Simulation summary

Compound, Space group, Method, Magnetic moment [μB/atom]
FeC3O3S, #2, r2SCAN+rVV10, 0.00